P in a void on the film side of the a-Ti0.50Si0.50/Si interface (sample 1, site 2, coordinated by 1 Ti and 4 Si) was studied in r2SCAN (VASP, relaxed), where its energy of segregation from the bulk equals -0.538 eV, its ΦBn shift equals 0.116 eV and its volume expansion caused by the dopant equals 9.98 Å3.
Within BEEF-vdW (Quantum ESPRESSO), O adsorbed on monolayer Ni on Cu(111) under -2% strain is found to have an E_ads(O) at 1/4 ML of -2.42 eV, an E_ads(O) from 1/4 to 1/2 ML of -1.43 eV, an oxygen adsorption energy for the coverage step from 1/2 to 1 ML of 0.181 eV, a Δφ(θ = 1/4 ML) of 0.57 eV and a ν⊥(O) at 1/4 ML of 489 cm^-1.
Within PET-MAD (a learned potential), a Σ9(114) molybdenum grain boundary with carbon in interstice 2 and sulfur substituted at the spacious site is found to have a segregation energy per defect of -1.03 eV, a grain boundary energy of 0.276 J/m^2 and an excess volume of 1.30 Å.
Within r2SCAN (our DFT code, unrelaxed), substitutional As on Si site 1 (1 Ge and 3 Si neighbors) in layer 5 of the a-Ti0.33(Si,Ge)0.67/Si0.5Ge0.5 interface (sample 4) is found to have an energy of segregation from the bulk of -0.0882 eV and a ΦBn shift of -0.737 eV.
arsenic diffusing across Si³⁺–O–Si⁴⁺ bridge 1 (∠Si–O–Si = 115°) in amorphous SiO2 containing an oxygen vacancy and strained by -0.1% was studied in DFT-HSE06, where its formation energy referenced to the atom in crystalline Si equals 2.47 eV, its site energy difference (final site minus initial site) equals 0.346 eV and its diffusion barrier equals 1.28 eV.
substitutional Ga on Si site 1 (2 Ge and 2 Si neighbors) in layer 3 of the a-Ti0.50(Si,Ge)0.50/Si0.5Ge0.5 interface (sample 3) was studied in PET-MAD (a learned potential, unrelaxed), where its energy of segregation from the bulk equals 0.0643 eV.
the aluminum jump along Ge-O-Si(IV), with Ge replacing Si(III), across the 159° Si-O-Si linkage no. 40 in model A of the Si(111)–SiO2 interface was studied in HSE06 (CP2K, on relaxed structures), where its site energy difference (final site minus initial site) equals 0.990 eV and its diffusion barrier equals 1.46 eV.
an amorphous Ti0.50Si0.50 contact on Si (sample 17) with Se in place of the Si atom at site 8 in the film (adjacent to 7 Ti and 3 Si) was studied in r2SCAN (VASP, relaxed), where its energy of segregation from the bulk equals -1.21 eV, its ΦBn shift equals -0.0347 eV and its volume expansion caused by the dopant equals 3.29 Å3.